{"compound": "indium arsenide InAs", "space_group": "No. 216", "system": "under a constant hydrostatic tension of 2 GPa, in shear on (111) along [11-2], other stresses relaxed, stress and strain counted from the hydrostatic state", "method": "r2SCAN meta-GGA", "length of the most stretched In–As bond at 38.5% shear strain [angstrom]": 2.770, "length of the most stretched In–As bond at 42% shear strain [angstrom]": 2.782, "length of the most stretched In–As bond at 45.5% shear strain [angstrom]": 2.792, "length of the most stretched In–As bond at 49% shear strain [angstrom]": 2.803}